At the DFT-r2SCAN level, BaRu2P2 [I4/mmm] shows a density of states within about 0.2 eV of the Fermi level of 0.320 states/eV per atom, a Drude plasma energy (mean over directions) of 3.354 eV, a Drude plasma energy (in the basal plane) of 3.673 eV, a Drude plasma energy (along c) of 2.603 eV, a resistivity times mean free path, ρλ (mean over directions) of 23.21 10⁻¹⁶ Ω m² and a resistivity times mean free path, ρλ (in the basal plane) of 19.94 10⁻¹⁶ Ω m².
At the DFT (LDA) level, LiCu2Zn [Fm-3m] shows a density of states within about 0.2 eV of the Fermi level of 0.278 states/eV per atom and a mean Fermi velocity of 11.21 10⁵ m/s.
According to DFT-r2SCAN, Nb3Ga [Pm-3n] (on the lattice of Mo3Ga) has a density of states within about 0.2 eV of the Fermi level of 1.107 states/eV per atom.
At the DFT-PBE level, CsCl-type AuZn (+1% uniaxial deformation along [111], cell otherwise fixed) shows a density of states within about 0.2 eV of the Fermi level of 0.238 states/eV per atom, a mean Fermi velocity of 15.36 10⁵ m/s, a Drude plasma energy (mean over directions) of 9.425 eV, a Drude plasma energy (in the basal plane) of 9.395 eV, a Drude plasma energy (along c) of 9.483 eV and a resistivity times mean free path, ρλ (mean over directions) of 8.414 10⁻¹⁶ Ω m².